DFT results

Crystal; Case; Method; Remark; Transition-state energy relative to that on the clean surface, both referenced to the gas phase [eV]
CH3OH* dissociation to CH3O* and H* on Ru(0001) with 1.9 preadsorbed methylcyclopentadienyl groups per nm²; simulation cell of 1.59 nm² in the surface plane; r²SCAN+rVV10//rev-vdW-DF2; "the same calculation in rev-vdW-DF2 missed its lab check on clean surfaces' barriers; the clean surface's cell may differ in width"; 0.04
Rh(acac)(CO)2(a) → Rh(CO)2(a) + acac(a) on Al-covered Rh(111), 11.4 Al per nm²; 1.57 nm² cell, acac: acetylacetonate; rev-vdW-DF2; "this method missed its lab check on clean surfaces' barriers; the layer has a lower arrangement that the search missed; the barrier may be far too high, as the path may not begin at the reactant's lowest pose; the surface itself rearranges; the layer rearranges into a higher form than its reference, and a lower one may exist; the search may have missed a lower arrangement of the layer; it binds differently on the clean surface"; -1.37
reaction N2H4* → 2 NH2* on Ir(211) precovered with 1.6 (MeCp) per nm²; simulation cell of 1.82 nm² in the surface plane; rev-vdW-DF2; "this method missed its lab check on clean surfaces' barriers; the clean surface's cell may differ in width"; 0.43